When trigonal Cu₄NaS₄ (P3̄m1) is calculated with PET-OMat-S (machine-learned potential), the formation energy is -0.38 eV per atom.